MACE-MPA-0 (machine-learned potential) predicts that monoclinic Al₃GaMg₂O₈ (C2/m) has a minimum optical phonon frequency ω_min at the Γ point (imaginary modes negative) of 158.9 cm-1.